Computed values

r²SCAN gives Nb3Co5B2 [P4/mbm] a shear modulus of 102 GPa, a Young's modulus of 269 GPa, a Poisson ratio of 0.31, a density of 8.54 g/cm³, a hydrostatic bulk modulus of 241 GPa and a universal anisotropy index of 0.72.